{"formula": "methyl-terminated OSG (SiCOH) with Me/Si = 1.0 (Si₂₂C₂₂O₃₃H₆₆ cell)", "case": "reaction Si-CH3 + NH3 → Si-NH2 + CH4 of one molecule with one Si-CH3 bond, a single typical 1.85 Å bond between the attacked Si (bound to 3 O, 1 C) and the leaving C (bound to 3 H, 1 Si, angles to the bond 110°, 111°, 112°)", "xc": "r²SCAN+rVV10", "remark": "the glass is a bond-switching model", "ZPE correction to the energy of the reactant complex (relative to the isolated molecule and pristine glass) [eV]": 0.12, "ZPE of the transition state minus that of the free gas and the empty glass [eV]": -0.06, "ZPE-corrected minus uncorrected reaction energy (relative to the free gas and the empty glass, by-product released to the gas phase) [eV]": -0.01}
{"formula": "Ir", "sg": "Fm-3m", "case": "kink in the B step (close-packed, with a triangular microfacet) on the (111) surface, unreconstructed, from the vicinal (13 15 7) surface with kinks 9.5 Å apart and terraces 7.8 Å wide", "xc": "LDA on rescaled PBEsol geometries", "remark": "the same calculation in r2SCAN+rVV10 missed its lab check; not converged with the slab's thickness or the k-mesh", "kink energy [meV]": 365, "estimated mean separation of thermally excited kinks (25 °C, independent-kink approximation) [nm]": 200000, "estimated mean separation of thermally excited kinks (200 °C, independent-kink approximation) [nm]": 1000, "estimated mean separation of thermally excited kinks (400 °C, independent-kink approximation) [nm]": 74}
{"formula": "amorphous SiOCN containing 11 atomic percent hydrogen (modeled as Si₄₀O₄₀N₁₈C₁₀H₁₄)", "case": "reaction Si-C + HF → Si-F + H-C of one molecule with one Si-C bond, at a representative 1.86 Å Si–C bond, attacked Si coordinated by 2 O, 1 N and 1 C, leaving C by 2 H and 2 Si at 109°, 110° and 112° to the bond", "xc": "rev-vdW-DF2 on r²SCAN+rVV10 geometries", "remark": "barely checked against measurements; the glass is a bond-switching model; probably about 0.2 eV too low, to judge by coupled cluster on molecules", "energy of the activated complex relative to the free gas and the bare glass [eV]": 1.37, "activation energy E_a from the lowest-energy pre-reaction state at the bond [eV]": 1.46}
{"formula": "gas-phase reaction ZnF → Zn + F", "xc": "a collision-limit estimate on r²SCAN-D4//PBE0-D3(BJ)", "remark": "not checked against measurements", "upper-limit estimate of log10(k_∞ / s⁻¹) at T = 200 °C": -19.3, "upper-limit estimate of log10(k_∞ / s⁻¹) at T = 300 °C": -13.4, "upper-limit estimate of log10(k_∞ / s⁻¹) at T = 400 °C": -9.3}
{"formula": "gas-phase reaction Ge(NEtMe)4 + NH3 → Ge(NH2)(NEtMe)3 + HNEtMe", "xc": "transition-state theory on ωB97M-V//PBE0-D3(BJ)", "remark": "not checked against measurements; the barrier from the reactants' complex may be much higher", "log10 of the pseudo-first-order rate coefficient (s⁻¹) at 200 °C under 100 Pa of the co-reactant": -12.9, "log10 of the pseudo-first-order rate coefficient (s⁻¹) at 300 °C under 100 Pa of the co-reactant": -10.2, "log10 of the pseudo-first-order rate coefficient (s⁻¹) at 400 °C under 100 Pa of the co-reactant": -8.3}
{"formula": "RuO₄ on the (0001) surface of ruthenium precovered with 5.9 oxygen atoms per nm²", "case": "surface cell area 1.02 nm²", "xc": "optB88-vdW//rev-vdW-DF2", "remark": "the same calculation in rev-vdW-DF2 missed its lab check on clean surfaces; a bond is so stretched that an adsorbate may be little more than its pieces; an adsorbed state may be short-lived; a ligand has nearly left the adsorbed molecule; it may split as it lands", "ΔΔE_ads vs. clean surface (positive = weaker binding) [eV]": 1.28}
{"formula": "Ir/TiN/Ir trilayer of fcc Ir(111) and N-terminated rock-salt TiN(111), 11 atomic planes thick", "case": "bottom-up layer order, 16:13:16 surface meshes in the common cell, largest strain 0.5%, in-plane misorientation of close-packed rows 14° between layers 1 and 2 and 14° between layers 2 and 3, crystal axes of the two leads aligned", "xc": "r2SCAN meta-GGA", "remark": "an idealized interface; a lower structure may exist", "interface spacing between the bottom Ir and TiN [Å]": 1.87, "min. Ir-N interatomic distance, Ir/TiN (bottom interface) [Å]": 1.99, "min. Ir-Ti interatomic distance, Ir/TiN (bottom interface) [Å]": 2.94}
{"formula": "aluminum–yttrium co-doped tetragonal ZrO₂ (P42/nmc), on 3.12% and 3.12% of cation sites respectively, with 1.56% of O sites vacant as compensation", "case": "zero stress, one Zr₃₀AlYO₆₃ special quasirandom structure (SQS)", "xc": "DFT-LDA", "remark": "the same calculation in r2SCAN+rVV10 missed its lab check", "relative energy (polar Pca2_1 phase = 0) [meV per formula unit]": -24.1}
{"formula": "B3 aluminum arsenide", "case": "hydrogen atom occupying an arsenic lattice site, q = 0, H displaced into an interstitial–vacancy-like geometry, n_def = 1 × 10²⁰ cm⁻³", "xc": "PBEsol (partly with r²SCAN force constants) + T-matrix and Boltzmann transport", "remark": "the same calculation in r2SCAN missed its lab check", "mean rate of pure mass-difference scattering of phonons by defects at 0.5 THz [ns⁻¹]": 0.018, "mean rate of pure mass-difference scattering of phonons by defects at 1 THz [ns⁻¹]": 0.30, "mean rate of pure mass-difference scattering of phonons by defects at 1.5 THz [ns⁻¹]": 1.5, "mean rate of pure mass-difference scattering of phonons by defects at 2 THz [ns⁻¹]": 5.6, "mean rate of pure mass-difference scattering of phonons by defects at 3 THz [ns⁻¹]": 41, "mean rate of pure mass-difference scattering of phonons by defects at 4 THz [ns⁻¹]": 88}
{"formula": "(101) facet of SiO₂ (α-cristobalite) terminated by NH₂ at an areal density of 4.9 nm⁻²", "case": "band of the C-H stretch of CH3 bonded to N (the lower in wavenumber of 2 such; one mode per cell) at the reacting site after the step N-H* + Hf(NEtMe)4 → N-Hf(NEtMe)3* + HNEtMe, cell area 1.6 nm²", "xc": "r²SCAN+rVV10", "remark": "such values missed their lab check in r2SCAN+rVV10; one of several forms of this termination; the product may have lower forms", "harmonic vibrational frequency [cm-1]": 2915, "anharmonic wavenumber ν̃_anh (Morse approximation) [cm-1]": 2788, "harmonic frequency with H replaced by D [cm-1]": 2099}
{"formula": "beta-gallium oxide", "case": "manganese atom occupying a gallium lattice site, Ga site, CN = 6 (O), d_avg = 2.00 Å, M = 4 μB (q = 0), 5 μB (q = -1)", "xc": "HSE06 + one-dimensional multiphonon theory", "remark": "the host also self-traps holes; from an extrapolated curve; other routes probably dominate; such values missed their lab check badly, and real capture can be far faster", "σ_p(T = 300 K) for direct multiphonon capture of a hole at a defect of charge -1 [cm²]": 1.7e-21, "σ_p(T = 150 K) for direct multiphonon capture of a hole at a defect of charge -1 [cm²]": 1.7e-22, "σ_p(T = 450 K) for direct multiphonon capture of a hole at a defect of charge -1 [cm²]": 2.4e-20, "C_p (300 K, direct multiphonon capture, defect charge q = -1 before capture) [cm³/s]": 1e-14, "thermal activation energy of σ_p near 300 K, hole capture by the defect in charge state -1 [eV]": 0.15}
{"formula": "LaMo₆S₈ (lanthanum molybdenum sulfide)", "sg": "No. 148", "case": "geometry optimized at the r²SCAN level", "xc": "r²SCAN with spin–orbit coupling", "ballistic conductance per unit area across the (0001) plane [×10¹⁵ S/m²]": 0.225, "ballistic conductance per unit area across the (101̄0) plane [×10¹⁵ S/m²]": 0.106, "ballistic conductance per unit area across the (112̄0) plane [×10¹⁵ S/m²]": 0.105, "ballistic conductance per unit area across the (101̄1) plane [×10¹⁵ S/m²]": 0.151}
{"formula": "gas-phase negative ion formation via e⁻ + OsO₂F → OsOF + O⁻", "xc": "CCSD(T)//ωB97X-D3(BJ)", "remark": "not checked against measurements; some of this molecule's thresholds have a large triples correction", "thermochemical threshold E_th(0 K) [eV]": 4.69}
{"formula": "gas-phase reaction Cu(acac)(NMe3) → Cu(acac) + NMe3", "case": "acac: acetylacetonato", "xc": "a collision-limit estimate on ωB97M-V//PBE0-D3(BJ)", "remark": "not checked against measurements", "upper-limit estimate of log10(k_∞ / s⁻¹) at T = 200 °C": 5.0, "upper-limit estimate of log10(k_∞ / s⁻¹) at T = 300 °C": 7.3, "upper-limit estimate of log10(k_∞ / s⁻¹) at T = 400 °C": 9.0}
{"formula": "Si-O hydrolysis step in acidic wet etching of SiO₂ (modeled by the Si(OH)₂F-OSiH₃ cluster) with aqueous H₃O⁺", "case": "2 additional explicit water molecules, 1 M etchant, associative mechanism", "xc": "ωB97M-V/SMD//B3LYP-D4", "remark": "this method missed its lab check; probably too high, as the hydronium must stay beside the bond", "free energy of the pre-reaction complex with respect to the isolated reactants at 25 °C [kJ mol⁻¹]": 24.2, "ΔG‡(TS1) vs. separated reactants (Si–O formation + H transfer, 25 °C) [kJ mol⁻¹]": 78.3, "ΔG of the first intermediate (adduct) vs. separated reactants at 25 °C [kJ mol⁻¹]": 76.3, "ΔG of the second intermediate vs. separated reactants (adduct, 25 °C) [kJ mol⁻¹]": 74.9, "ΔG(separated reactants → Si-O cleavage TS3) at 25 °C [kJ mol⁻¹]": 75.0, "Gibbs free energy of the product complex relative to the separated reactants at 25 °C [kJ mol⁻¹]": 48.2}
{"formula": "gas-phase proton-transfer reaction Al(CH₃)₂Cl + CH₃OH → Al(CH₃O)(CH₃)₂ + HCl", "xc": "collision-limit rate theory on r²SCAN-D4//ωB97X-D3(BJ)", "remark": "the same calculation in ωB97M-V missed its lab check on rates; no saddle was found, and the real rate may be far lower", "log10 of an upper bound on the high-pressure-limit rate coefficient in cm³ molecule⁻¹ s⁻¹ at 100 °C": -14.2, "log10 of an upper bound on the high-pressure-limit rate coefficient in cm³ molecule⁻¹ s⁻¹ at 200 °C": -13.3, "log10 of an upper bound on the high-pressure-limit rate coefficient in cm³ molecule⁻¹ s⁻¹ at 300 °C": -12.8, "log10 of an upper bound on the high-pressure-limit rate coefficient in cm³ molecule⁻¹ s⁻¹ at 400 °C": -12.3}